## aqueous cleavage of the Ge-Ge bond of Ge(OH)-Ge at a corner of a ten-atom cage cut from germanium and capped with H, as on a (111) face (a cluster model of germanium) by water, microsolvated by 3 additional waters, in pure water, associative channel
B3LYP-D4/C-PCM results
remark: this method missed its lab check; ωB97M-V's barriers for Ge and SiGe are far above those from measured etch rates
increase in Gibbs energy at 25 °C across the pair of points setting the barrier in ωB97M-V: 142.4 kJ mol⁻¹

## β-trisilicon tetranitride, Rh interstitial defect, charge +2, spin 1/2, about Ci symmetry, nucleus: N with 3 Si at 1.78 to 1.80 Å and 1 Rh at 2.29 Å, 2.29 Å from the atom with the most spin, mean of 2 alike, the higher in isotropic coupling's size of 2 such
HSE06 results
nitrogen-14 hyperfine interaction tensor eigenvalue closest to zero: 2.77 MHz
nitrogen-14 hyperfine interaction tensor eigenvalue with the middle absolute value: 2.87 MHz
largest-magnitude principal value of the ¹⁴N hyperfine tensor: 4.39 MHz
core spin-polarisation contribution to the ¹⁴N Fermi contact term: -0.12 MHz